When Pd5PtSnSi2 (space group Pm) is calculated with r2SCAN, the density is 10.94 g/cm³, the energy above competing phases is 18 meV/atom, the cohesive energy is 4.96 eV/atom and the states at Fermi level is 0.19 per eV per atom.

When V2O5 (space group I-4) is calculated with r2SCAN+rVV10, the density is 3.76 g/cm³ and the cohesive energy is 5.90 eV/atom. In the lab, V2O5 (Pmmn) shows a density of 3.4 g/cm³ (given as relative density) and a cohesive energy of 5.56 eV per atom.

When Ca2HgGa (space group P21/m) is calculated with r2SCAN, the density is 5.43 g/cm³, the energy above competing phases is 43 meV/atom, the cohesive energy is 2.39 eV/atom and the states at Fermi level is 0.57 per eV per atom.

When SrBiTiO3F3 (space group Pc) is calculated with r2SCAN+rVV10, the density is 6.42 g/cm³, the energy above competing phases is 49 meV/atom and the cohesive energy is 5.47 eV/atom.

When V3Fe3Si2 (space group R-3m) is calculated with r2SCAN, the density is 6.48 g/cm³, the energy above competing phases is 138 meV/atom, the cohesive energy is 4.94 eV/atom and the states at Fermi level is 0.61 per eV per atom.

When Nb2O5 (space group I4/m) is calculated with r2SCAN, the density is 3.91 g/cm³ and the cohesive energy is 6.67 eV/atom. Experimentally, Nb2O5 (phase not stated) has a density of 4.55 g/cm³ and a cohesive energy of 6.85 eV per atom (atomization enthalpy at 298 K, from measured heats, thermochemical cycle).

We ran r2SCAN+U on Ni3TeO6 (space group Ia-3) and found that its density is 6.16 g/cm³ and its energy above competing phases is 34 meV/atom.

When ordered Zr0.5Ti0.5Co2 (space group F-43m) is calculated with r2SCAN, the density is 7.83 g/cm³, the energy above competing phases is 63 meV/atom, the cohesive energy is 5.10 eV/atom and the states at Fermi level is 0.62 per eV per atom.

When SrCa2Pb4S7 (space group I4/mmm) is calculated with r2SCAN+rVV10, the density is 5.66 g/cm³, the energy above competing phases is 21 meV/atom and the cohesive energy is 4.30 eV/atom.

When CaY2Al6 (space group I41/amd) is calculated with r2SCAN, the density is 3.43 g/cm³, the energy above competing phases is 11 meV/atom, the cohesive energy is 4.04 eV/atom and the states at Fermi level is 0.59 per eV per atom.

When Ag2MgNb2O4F6 (space group P21/c) is calculated with r2SCAN+rVV10, the density is 5.49 g/cm³ and the cohesive energy is 5.29 eV/atom.

When (H3O)Ti2O3(HF)F3·2H2O (space group P-1) is calculated with r2SCAN, the density is 2.36 g/cm³, the energy above competing phases is 60 meV/atom and the cohesive energy is 4.41 eV/atom.

When HfBe2C2 (space group P-3m1) is calculated with r2SCAN, the density is 7.98 g/cm³, the energy above competing phases is 54 meV/atom, the cohesive energy is 6.39 eV/atom and the states at Fermi level is 0.05 per eV per atom.

When ordered Hg0.55Cd0.45Te0.2S0.8 (space group P-4) is calculated with r2SCAN+rVV10, the density is 6.56 g/cm³, the energy above competing phases is 33 meV/atom and the cohesive energy is 2.42 eV/atom.

We ran r2SCAN+rVV10 on BiBeSiBO6 (space group Pca21) and found that its density is 5.83 g/cm³, its energy above competing phases is 41 meV/atom and its cohesive energy is 5.99 eV/atom.

When ordered ThCd0.5Zn0.5AsN (space group R-3m) is calculated with r2SCAN+rVV10, the density is 8.59 g/cm³, the energy above competing phases is 24 meV/atom and the cohesive energy is 5.21 eV/atom.

When KB2C4N2 (space group P-6m2) is calculated with r2SCAN, the density is 1.48 g/cm³, the energy above competing phases is 29 meV/atom, the cohesive energy is 6.53 eV/atom and the states at Fermi level is 0.16 per eV per atom.

When ZnWN2 (space group R3m) is calculated with r2SCAN, the density is 10.90 g/cm³, the energy above competing phases is 15 meV/atom and the cohesive energy is 5.19 eV/atom.

We ran optB86b-vdW on Ga7Ge9Te8 (space group R3m) and found that its density is 5.30 g/cm³, its energy above competing phases is 30 meV/atom and its states at Fermi level is 0.13 per eV per atom.

We ran r2SCAN on ThCo2C2 (space group I4/mmm) and found that its density is 10.54 g/cm³, its cohesive energy is 6.23 eV/atom and its states at Fermi level is 0.607 per eV per atom.

We ran r2SCAN+rVV10 on Bi3SbS6 (space group Pm) and found that its density is 6.05 g/cm³ and its cohesive energy is 3.28 eV/atom.

When Zr5Bi3 (space group P63/mcm) is calculated with r2SCAN+rVV10, the density is 9.50 g/cm³, the energy above competing phases is 39 meV/atom, the cohesive energy is 5.13 eV/atom and the states at Fermi level is 0.64 per eV per atom.

We ran r2SCAN on TiTaCN (space group P4/mmm) and found that its density is 10.19 g/cm³, its energy above competing phases is 50 meV/atom, its cohesive energy is 7.53 eV/atom and its states at Fermi level is 0.36 per eV per atom.

We ran r2SCAN+rVV10 on TlBH4 (space group F-43m) and found that its density is 4.83 g/cm³, its energy above competing phases is 15 meV/atom and its cohesive energy is 3.07 eV/atom.

We ran r2SCAN+rVV10 on CdZn2Be2S5 (space group P1) and found that its density is 3.87 g/cm³, its energy above competing phases is 27 meV/atom and its cohesive energy is 3.79 eV/atom.

When Ba3YCu4O8 (space group P4/mmm) is calculated with r2SCAN, the density is 6.10 g/cm³, the energy above competing phases is 19 meV/atom, the cohesive energy is 5.08 eV/atom and the states at Fermi level is 0.26 per eV per atom.

When AcRhGe3 (space group I4mm) is calculated with r2SCAN, the density is 8.79 g/cm³, the cohesive energy is 4.89 eV/atom and the states at Fermi level is 0.315 per eV per atom.

When HfPd2Ag2 (space group Cmcm) is calculated with PBEsol, the density is 12.38 g/cm³, the energy above competing phases is 42 meV/atom and the states at Fermi level is 0.45 per eV per atom.

We ran r2SCAN+rVV10 on Co2Sn3Te3 (space group R-3) and found that its density is 7.56 g/cm³, its energy above competing phases is -26 meV/atom and its cohesive energy is 3.73 eV/atom. Measurements on CoSn1.5Te1.5 (alloy, trigonal, R-3) find a density of 7.5 g/cm³ (calculated from X-ray cell).

We ran r2SCAN on ZrTaVCo3Sn2Bi (space group Cm) and found that its density is 9.86 g/cm³, its energy above competing phases is 63 meV/atom and its cohesive energy is 4.80 eV/atom.

When Na8SiO6 (space group P63cm) is calculated with r2SCAN, the density is 2.49 g/cm³, the energy above competing phases is 38 meV/atom and the cohesive energy is 3.89 eV/atom.

When Sc2HfN3 (space group P-3m1) is calculated with r2SCAN, the density is 7.51 g/cm³, the energy above competing phases is 45 meV/atom, the cohesive energy is 6.91 eV/atom and the states at Fermi level is 0.16 per eV per atom.